DFT-r2SCAN predicts that Li2Hg8In3 in Cmmm, No. 65 has an energy of formation of -0.10 eV per atom.
r2SCAN+rVV10 predicts that Ba3Hf2Se7 in I4/mmm, No. 139 has an energy of formation of -1.97 eV per atom.
DFT-r2SCAN gives EuCu4As2 in R-3m an energy of formation of -0.44 eV per atom.
r2SCAN+rVV10 predicts that Ag2PtF6 in R-3, No. 148 has an energy of formation of -1.45 eV per atom.
r2SCAN+rVV10 gives YAgTe2 in P-421m, No. 113 an energy of formation of -1.08 eV per atom.
DFT-r2SCAN gives Cu2ScO4 in C2/c, No. 15 an energy of formation of -1.82 eV per atom.
r2SCAN+rVV10 predicts that CsYbCoS3 in Cmcm, No. 63 has an energy of formation of -1.49 eV per atom.
DFT-r2SCAN gives ScWN3 in P21/m, No. 11 an energy of formation of -1.15 eV per atom.
DFT-r2SCAN gives alpha-AgCuPO4 an energy of formation of -1.50 eV per atom.
r2SCAN+U predicts that Cs2NaTiF6 in C2/m, No. 12 has an energy of formation of -3.36 eV per atom.
r2SCAN+U predicts that Al9CrO12(BO3)2 in P1, No. 1 has an energy of formation of -3.20 eV per atom.
DFT-r2SCAN predicts that CaIrO3 (calcium iridate) in Pnma, No. 62 has an energy of formation of -1.86 eV per atom.
r2SCAN+U predicts that Sr3FeMoO7 in I4mm has an energy of formation of -2.64 eV per atom.
r2SCAN+rVV10 gives Cu(OH)F in P21/c an energy of formation of -1.33 eV per atom.
DFT-r2SCAN gives BaRhF6 (barium hexafluororhodate(IV)) in Fm-3m, No. 225 an energy of formation of -2.66 eV per atom.
DFT-r2SCAN predicts that BaF4 in P21/m, No. 11 has an energy of formation of -2.52 eV per atom.